Simulation summary

Calculations on Cr2MoIr6Zn3 (space group Cmmm) with r2SCAN yield a DOS within ~0.4 eV of E_F of 0.578 states/eV per atom, a max. Γ phonon freq. (computed cell) of 285.2 cm⁻¹ and an excess enthalpy over a mechanical mixture of P4/mmm MoIr2Zn and P4/mmm CrIr2Zn of 5.162 meV/atom. With r2SCAN, we obtain for hexagonal ordered ScTe0.5S0.5 (space group P63/mmc) (-1.2% biaxial strain in the (0001) plane) an average volume per atom of 20.7 Å^3/atom.